Calculated properties

adsorbed SiH3Cl on the Si-terminated (011) surface of MnP-type RhSi (axis convention b < a < c) | rev-vdW-DF2 (remark: some starts fell apart, so it may be short-lived) | shortest Si–Rh bond length between adsorbate and surface 2.43 Å | shortest H–Rh bond length between adsorbate and surface 1.66 Å | max. Si-H bond length (adsorbate) 1.82 Å | Si-Cl bond length of the adsorbed species 2.12 Å
SiI4 adsorbed on bare Rh(111), coverage 1.01 per nm², reacted: split into SiI (on Rh) and 3 × I (on Rh), 3 I-Si bonds opened | rev-vdW-DF2 | shortest bond from adsorbate Si to surface Rh 2.29 Å